Formula; Symmetry; Functional; Mean plasma frequency [eV]
triclinic CuMo₃Te₄; P1̄; r²SCAN, from the Fermi surface; 1.14